First-principles data

HSE12s gives the NbPdSi (010) surface (Pnma, orthorhombic) (d_slab = 9.4 Å) a theoretical band gap of 0.00 eV.
r2SCAN-L predicts that F on the Cl site (F_Cl) in RbRuCl6 (R-3m, rhombohedral) (1/24 substitution) has a net spin moment of the cell of 0.000 μB and a largest spin moment on one atom of 1.927 μB.
r2SCAN+rVV10 predicts that Sb on the Te site (Sb_Te) in InBiTe (Pnma, orthorhombic) (1/8 substitution) has a theoretical gap between filled and empty levels of 0.000 eV.
DFT (PBEsol) gives FeAl2Cd4 (C2/m, monoclinic) a density of states within about 0.4 eV of the Fermi level of 0.499 states/eV per atom, a spin polarisation near the Fermi level of -30.63 %, a largest spin moment on one atom of 1.203 μB and an energy of mixing from FeAl6 and FeCd6 in the Cmcm structure of 70.23 meV/atom.
PBE0 gives BaCaCdSb2 (Cmc21, orthorhombic) a theoretical widest gap near the Fermi level of 1.420 eV and a theoretical gap between filled and empty levels of 1.420 eV.
PET-OMat-S (machine-learned potential) gives MgFeAlO4 (Imma, orthorhombic) (remark: not the ground state) a bulk modulus of 176 GPa.
r2SCAN+SOC gives a neutral Hf vacancy (V_Hf) (11-fold site) in Hf6GaBi2 (P-62m, hexagonal) (27-atom host supercell) a density of states within about 0.4 eV of the Fermi level of 0.504 states/eV per atom.
r2SCAN meta-GGA predicts that a neutral H vacancy (V_H) in double perovskite K2LiAlH6 (40-atom host supercell) has a mean outward shift of the defect site's first shell of neighbours of 0.025 Å and a largest shift of a host atom of 0.086 Å.
DFT-LDA gives the TlSe-type In0.5Ga0.5Se (100) surface (I4/mcm, tetragonal) (d_slab = 4.0 Å) (remark: doubtful: the gap is so narrow that the bands may be crossed or inverted) a theoretical band gap of 0.12 eV.
r2SCAN meta-GGA gives the (100) surface of HfCuGe2 (P4/nmm) (5.6 Å film) a density of states within about 0.2 eV of the Fermi level of 0.601 states/eV per atom.
r2SCAN meta-GGA gives CaLi4P2 (C2/m) (remark: doubtful) a mean electron mass of 0.44 electron masses.
DFT (PBEsol) predicts that S substituting for Bi in LiBaBi (P63/mmc) (1 in 8) has a substitution energy of -0.79 eV.